formula  case  theory  remark  +7/+5 trap level above the valence band edge of amorphous InGa3Zn2O8 [eV]
C on O's site with added H near the interface of amorphous HfO2 on amorphous InGa3Zn2O8  1.9 Å into the amorphous InGa3Zn2O8 from interface 1  r2SCAN  one site in one model; one charge is only metastable; the glass itself may hold the carrier; the passivant doesn't stay bonded at the defect; includes a wider rearrangement of the stack; an unsure charge correction; its depth differs with its charge; the same calculation in HSE06 missed its lab check  2.00